Computed values

r2SCAN meta-GGA gives the (010) face of WO3 (tungsten trioxide) (Pbcm, #57) (O termination above W, from the bulk band edges) an electron affinity (EA) of 6.16 eV. Experiment gives WO3 (P21/c) an electron affinity of 6.4 eV. r²SCAN+rVV10 gives neutral V(Zn) in Zn2Sn2As3P (C2, #5) (Zn-rich regime) an energy of formation of 2.44 eV. HSE06 hybrid DFT predicts that V(Ag) in chalcopyrite silver gallium sulfide (I-42d, #122) has a transition level ε(0/-1) measured from the VBM of 0.11 eV and a transition level ε(0/-1) measured down from the CBM of 2.17 eV. r²SCAN with HSE06 band edges predicts that As(S) in KPt2S3 (R-3m, #166) has an emission FWHM at 300 K for hole capture in charge state -1 of 0.28 eV. HSE06 hybrid DFT predicts that O(i) in c-indium oxide (remark: shallow levels aren't counted) has a highest charge state in which the defect is stable of 2 e and a lowest stable charge state q_min of -2 e. r²SCAN with HSE06 band edges gives Sn(Sr) in SrSnS3 (Pnma, #62) (in the growth limit that most favours this defect) (remark: further charges may be stable) a formation energy with the Fermi level at midgap of 0.27 eV. r2SCAN meta-GGA predicts that the Au_In + In_Au antisite pair in SrAu2In2 (Pnma, #62) (charge: 0) has a ΔE for site exchange of a nearby atom pair of 0.72 eV. r²SCAN with HSE06 band edges predicts that F(O) in Ba2TiSnO6 (Fm-3m, #225) (in the growth limit that most favours this defect) (remark: further charges may be stable) has a formation energy with the Fermi level at midgap of 0.02 eV. r²SCAN+rVV10 gives TaS2Br (Cmcm, #63) a geometric thickness of one layer (without vdW radii) of 4.46 angstrom, a monolayer strain on release from the crystal of 0.0 %, a bulk interlayer spacing of 6.38 angstrom and a shortest interatomic distance between layers of 3.78 angstrom. HSE06 hybrid DFT gives Ti on Hf's site next to Zr on Hf's site in monoclinic HfO2 (P21/c) (remark: shallow levels aren't counted) a highest charge state in which the defect is stable of 1 e and a lowest stable charge state q_min of -2 e. r2SCAN meta-GGA gives the Heusler Co2FeGe (111) surface (a half layer of Ge termination above Co) a surface formation energy of 2.36 J/m^2. r2SCAN meta-GGA gives the Ba2CaUO6 (001) surface (P21/c, #14) (O termination above 2 Ba, from the bulk band edges) an electron affinity (EA) of 1.70 eV. r2SCAN meta-GGA gives neutral v(O) in wolframite-type indium vanadate (at (0.29, 0.4, 0.04), Wyckoff 4g, in the O-rich regime) an energy of formation of 3.49 eV. r2SCAN meta-GGA gives the BaLaRh4 (111) surface (F-43m, #216) (a half layer of Rh termination above La) a workfunction of 2.62 eV. r²SCAN+rVV10 predicts that the zinc blende gallium antimonide (110) surface (F-43m, #216) (GaSb termination above GaSb) has a surface formation energy of 0.69 J/m^2. r²SCAN+rVV10 gives the Bi4In2S9 (0001) surface (P-3c1, #165) (In termination above 3 S, from the bulk band edges) a VBM depth below vacuum of 6.41 eV.